Calculated properties

We ran GGA-PBEsol on HfO<sub>2</sub>:Gd (Pca2₁, 6.25% cation-site substitution, 1.56% of O sites vacant for charge balance) ((001) film at +2% biaxial strain, one quasi-random Hf30Gd2O63 cell) (remark: not checked against measurements) and found that its lattice constant a is 5.352 angstrom, its lattice constant b is 5.137 angstrom and its lattice constant c is 5.014 angstrom. We ran GGA-PBEsol on migration of the Y<sub>Ga</sub>–V<sub>Ga</sub> pair in wurtzite GaN (path: the lowest for long-range travel within one plane, charge -3) (remark: not checked against measurements) and found that its migration energy barrier is 2.38 eV. We ran r²SCAN on calcium replacing gallium (CaGa) in zinc-blende GaAs and found that its N<sub>unpaired</sub> (q = +1) is 0.0. We ran PBE0-D3(BJ)/SMD//B3LYP-D4 on the aqueous cleavage of the Si-O bond of Si(OSiH3)(OH)2-OH (a cluster model of SiO2) by HF (3 further explicit waters, etchant at 1 mol/L, an alternative to the lowest path found, associative path) (remark: this method missed its lab check) and found that its free energy of activation ΔG<sub>act</sub> (25 °C, max. rise from reactants or any prior minimum) is 66.2 kJ mol⁻¹. When wurtzite GaN with Be on 8.33% of the cation sites and Ti on 8.33% of the cation sites (stress-free, one quasi-random Ga40Be4Ti4N48 cell, single domain) is calculated with LDA (remark: not checked against measurements), the elastic stiffness C<sub>11</sub> is 348 GPa, the elastic stiffness C<sub>12</sub> is 138 GPa, the elastic stiffness C<sub>13</sub> is 109 GPa, the elastic stiffness C<sub>33</sub> is 373 GPa and the elastic stiffness C<sub>44</sub> is 90 GPa. When a Zn atom (bonded to 3 O; to 4 O without the defect; 1.80 Å from the defect) at an O vacancy holding one H (charge -1; as H on metal; the missing O was bonded to 2 In and 2 Zn; nearest metals In at 1.7 Å, Zn at 1.8 Å, In at 2.1 Å, Zn at 2.3 Å and Ga at 3.4 Å) in InGaZnO<sub>4</sub> (amorphous, low density, 5.24 g/cm³) is calculated with LAK on r²SCAN geometries (remark: such values missed their lab check; a learned potential made the glass; it may ionize in a larger cell; metals trap two of the electrons, and in HSE06 such forms are almost never as stable as charge +1; the sign means little, as η is near 1), the ⁶⁷Zn NQCC (C_Q) is 27.1 MHz. We ran HSE06 on arsenic replacing oxygen (AsO) in β-Ga<sub>2</sub>O<sub>3</sub> (on the O site with 4 Ga neighbours at a mean 2.01 Å, net spin 0 μB at charge +3 and 1 μB at charge +2, in a metastable form at charge +2) (remark: it has rearranged away from the named sites; one charge is never the lowest (negative U)) and found that its mass-weighted displacement ΔQ between charge states +3 and +2 is 3.72 amu^½ Å and its largest single-atom relaxation between charge states +3 and +2 is 0.33 angstrom. When an In atom (with a share of the trapped electrons; neighbours O at 2.08, 2.16, 2.27 and 2.30 Å; nearest metal Ga at 2.85 Å; 1.77 Å from the defect) at an O vacancy (charge 0; the missing O was bonded to 1 In, 1 Ga and 2 Zn; nearest metals Ga at 1.7 Å, In at 1.8 Å, Zn at 1.9 Å, Zn at 2.8 Å and Zn at 2.9 Å) in amorphous InGaZnO_x (In/Ga/Zn molar ratio 5/1/6) is calculated with r²SCAN (remark: such values missed their lab check, which had only other elements; a learned potential made the glass), the ¹¹⁵In nuclear quadrupole coupling constant (C_Q) is -166 MHz and the EFG asymmetry parameter η is 0.73. We ran r²SCAN on an In atom (bonded to 5 O; 3.93 Å from the defect) at interstitial H (charge -1; as H on metal; nearest metals Zn at 1.6 Å, In at 1.9 Å, Zn at 2.7 Å, Zn at 2.8 Å and Zn at 2.8 Å) in indium zinc oxide (amorphous, 1 In per 2 Zn) (remark: not checked against measurements; a learned potential made the glass; the structure isn't a minimum in HSE06; usually not the lowest form at this charge; without the cell's charged background, about 0.2 eV higher per unit of positive charge; with the core hole its sign may differ) and found that its initial-state In 1s binding energy relative to the average for indium in the defect-free film is -0.17 eV and its defect-induced initial-state shift in the In 1s binding energy of the same atom is 0.02 eV. We ran DD-r²SCAN on the germanium vacancy adjacent to a fluorine interstitial (V<sub>Ge</sub>–F<sub>i</sub>) in zinc-blende SiGe (F-43m, No. 216) (an ordered alloy, net spin 0 μB at charge +1 and 1 μB at charge 0) (remark: the same atoms are lower as another defect; one charge is never the lowest (negative U)) and found that its transition level ε(+/0) measured from the VBM is 0.09 eV and its transition level ε(+/0) measured down from the CBM is 1.00 eV. We ran HSE06 on r²SCAN geometries on an In atom (bonded to 5 O; to 6 O without the defect; 2.49 Å from the defect) at interstitial H (charge -1; as a hydroxyl; nearest metals In at 2.4 Å, Zn at 2.5 Å, In at 2.5 Å, In at 2.8 Å and In at 2.9 Å) in amorphous InGaZnO_x (In/Ga/Zn molar ratio 4/1/1) (remark: such values missed their lab check, which had only other elements; a learned potential made the glass; metals trap two of the electrons, and in HSE06 such forms are almost never as stable as charge +1; includes a lasting rearrangement of the glass; the sign means little, as η is near 1) and found that its ¹¹⁵In nuclear quadrupole coupling constant (C_Q) is -195 MHz. We ran HSE06 on the gallium vacancy (VGa) in CuAu-I ordered GaInAs<sub>2</sub> (an ordered alloy, in its lowest form at each charge) (remark: not checked against measurements) and found that its formation enthalpy change ΔH<sub>f</sub> of the defect (q = -2, E<sub>F</sub> = E<sub>VBM</sub>) at -1.5% hydrostatic volumetric strain is -85 meV, its formation enthalpy change ΔH<sub>f</sub> of the defect (q = -2, E<sub>F</sub> = E<sub>VBM</sub>) at +1.5% hydrostatic volumetric strain is 59 meV, its E<sub>form</sub>(ε<sub>biax</sub> = -2%) − E<sub>form</sub>(ε<sub>biax</sub> = 0), (001) plane, q = -2, E<sub>F</sub> = E<sub>V</sub> is -232 meV, its E<sub>form</sub>(ε<sub>biax</sub> = +2%) − E<sub>form</sub>(ε<sub>biax</sub> = 0), (001) plane, q = -2, E<sub>F</sub> = E<sub>V</sub> is 27 meV, its formation enthalpy change of the defect in charge state -2 with uniaxial loading along the tetragonal-cell [100] direction to -1% strain, preferred orientation, Fermi energy at the valence-band edge is -132 meV and its formation enthalpy change of the defect in charge state -2 with uniaxial loading along the tetragonal-cell [100] direction to +1% strain, preferred orientation, Fermi energy at the valence-band edge is -44 meV. When a Zn atom (bonded to 4 O at 1.95 to 2.15 Å) in amorphous In-Ga-Zn oxide (In:Ga:Zn = 3:1:1) (defect-free, quenched sample 4) is calculated with HSE06 on r²SCAN geometries (remark: such values missed their lab check; a learned potential made the glass), the ⁶⁷Zn NQCC (C_Q) is 27.3 MHz. We ran ωB97X-D3(BJ) on the gas-phase oxidative addition Mo(CH2CHCH2)Cp(CO) + HCl → MoH(CH2CHCH2)CpCl(CO) (remark: a species has a lower, rearranged form) and found that its Hirshfeld charge on Mo in the product is 0.46 e. When polar orthorhombic (Pca21) ZrO2 with Sc on 3.12% of the cation sites and V on 3.12% of the cation sites (stress-free, one quasi-random Zr30ScVO64 cell, single domain, axis 1 the long one and 3 along the polarization as counted from fluorite) is calculated with r²SCAN+rVV10 (remark: not checked against measurements), the elastic stiffness C<sub>44</sub> is 81 GPa, the elastic stiffness C<sub>55</sub> is 77 GPa and the elastic stiffness C<sub>66</sub> is 113 GPa. When a single Co adatom at an A step (with a square microfacet) of Cu(111) is calculated with transition-state theory on r²SCAN+rVV10 (remark: this method missed its lab check on barriers; the prefactor is assumed, and may be tenfold off), the per-path rate constant for interlayer exchange down the step at 25 °C is 830000 s⁻¹, the per-path rate constant for interlayer exchange down the step at 100 °C is 1.5e+07 s⁻¹, the per-path rate constant for interlayer exchange down the step at 250 °C is 4.2e+08 s⁻¹ and the per-path rate constant for interlayer exchange down the step at 400 °C is 2.6e+09 s⁻¹. We ran r²SCAN with semicore states on an O atom (bonded to 4 In at 2.14 to 2.30 Å) in amorphous In2O3 (defect-free, quenched sample 1) (remark: such values missed their lab check; a learned potential made the glass) and found that its ¹⁷O quadrupolar coupling constant C_Q is 1.01 MHz. We ran PBE0-D3(BJ)//ωB97X-D3(BJ) on the formation of the N<sub>2</sub>⁺/O⁻ ion pair in electron collisions with free N<sub>2</sub>O molecules (parent molecule: nitrous oxide) (remark: not checked against measurements) and found that its thermochemical reaction threshold ΔE(0 K) is 16.39 eV. We ran rev-vdW-DF2 on the (100) surface of CoSi2 (Fm-3m) (outer planes as cut: Si2/Co/Si2/Co at depths of 0.0/1.3/2.7/4.0 Å) (remark: not checked against measurements) and found that its WF is 4.94 eV. Experimentally, CoSi2 (Fm-3m) has a work function of 4.4 eV. When a C atom (bonded to 3 H and Al) of intact adsorbed AlMe3 on clean (100)-oriented TiN surface (coverage 0.86 per nm²) is calculated with r²SCAN on r²SCAN+rVV10 geometries, the net Bader charge of the carbon atom in the ground state is -0.72 e. When an O atom (bonded to 1 In and 2 Ga; 3.02 Å from the defect) at interstitial H (charge -1; as H on metal; nearest metals In at 1.7 Å, In at 2.0 Å, Ga at 3.2 Å, Ga at 3.5 Å and In at 3.5 Å) in indium gallium oxide (amorphous, 1 In per 1 Ga) is calculated with HSE06 on r²SCAN geometries (remark: such values missed their lab check; a learned potential made the glass; usually not the lowest form at this charge; includes a lasting rearrangement of the glass), the ¹⁷O quadrupolar coupling constant C_Q is 6.38 MHz. We ran transition-state theory on r²SCAN+rVV10 on the reaction Ru(tmm)(CO)3 → Ru(tmm)(CO)2* + CO (Ru(tmm)(CO)3 = tricarbonyl(trimethylenemethane)ruthenium) at a full inhibitor layer of CF3COOH (bound by CF3COOH + NH2* → C2O2F3* + NH3; 3.4 per nm²), less one molecule per cell, on non-crystalline Si<sub>3</sub>N<sub>4</sub> with 4.3 surface NH<sub>2</sub> and 4.3 surface NH per square nanometer (1.16 nm² cell, gas at 10 Pa) (remark: not checked against measurements; an unconfirmed saddle; its edge-sharing tetrahedra may be unusually reactive; one patch of a glass that a learned potential made; the slab has a lower form; with estimated vibrations) and found that its log10(r<sub>net</sub> / s⁻¹) per site at 150 °C, competing reactions neglected is -14.2, its log10(r<sub>net</sub> / s⁻¹) per site at 250 °C, competing reactions neglected is -11.5 and its log10(r<sub>net</sub> / s⁻¹) per site at 350 °C, competing reactions neglected is -9.7. We ran r²SCAN on interstitial H in 3C-SiC (F-43m) and found that its net atomic charge of H from Bader analysis, defect charge state +1 is 0.16 e and its net atomic charge of H from Bader analysis, defect charge state -1 is -0.73 e. When the recoil ejection of SiCl from the surface of initially clean asymmetric-dimer Si(100)-p(2×2) with Cl added to a coverage of 6.8 × 10¹⁴ atoms/cm² (kick along the outward normal to the group SiCl as a whole, which has 3 Si-Si bonds to the surface and whose Si lies 1.94 Å below the highest atom, 1.18 nm² cell at 0 K) is calculated with r²SCAN, the mean length of its Si-Si bonds to the surface (before the kick) is 2.37 Å, the Si-Cl bond length within the group (before the kick) is 2.06 Å and the Σq_Bader of the group before the kick is -0.05 e.